1. vapor-phase conversion of Ga(C2H5)3 and OH into Ga(CH3CH)(C2H5)2 and H2O by an abstraction mechanism: ωB97X-D3(BJ) Hirshfeld charge on the Ga in the first product 0.46 e, O-H distance (new bond in the second product) 0.96 Å, O-H Mayer bond order (new bond in the second product) 1.00, Hirshfeld charge on the O in the second product -0.33 e
2. gas-phase abstraction reaction of H atoms with GaF3 to give GaF2 and HF: ωB97X-D3(BJ) Hirshfeld charge on the Ga in the first product 0.60 e, H-F distance (new bond in the second product) 0.93 Å, H-F Mayer bond order (new bond in the second product) 0.97